{"formula": "Hf2Mo3", "sg": "R-3m", "xc": "MACE-MPA-0 (machine-learned potential)", "volume [Å³/atom]": 17.8}